GGA-PBEsol predicts that (Al, H) co-doped rutile TiO₂ (2 Ti-site Al and 2 interstitial H in 8 f.u.) (stress-free P1 cell, most stable atomic arrangement found, axes from the ideal rutile unit cell (a ≤ b)) (remark: not checked against measurements) has a lattice parameter a of 4.477 Å, a lattice constant b of 4.692 Å, a c-axis lattice constant of 2.917 Å, a volume per f.u. of 30.63 Å³ and a max(abs(α − 90°), abs(β − 90°), abs(γ − 90°)) of 1.9 deg.